Computed values

| crystal | space group | theory | incompressibility [GPa] |
|---|---|---|---|
| TiPdPb | F-43m | DFT (LDA) | 132 |
| InGaPAs | Pmm2 | DFT (r2SCAN) | 70 |
| hexagonal LaAlCO | No. 186 | PET-MAD-S 1.6 (machine-learned potential) | 133 |
| trigonal ZrNiZnAl | No. 164 | hybrid DFT (HSE06) | 124 |
| trigonal Co₂AgGa₂ | No. 164 | DFT (PBEsol) | 145 |
| cubic SrHfIrAl | No. 216 | DFT (PBEsol) | 120 |
| cubic Co₇Ge | No. 225 | DFT (PBEsol) | 235 |
| Hf2ZrS4Se2 | P3m1 | SevenNet-l3i5+D3(BJ) (machine-learned potential) | 43 |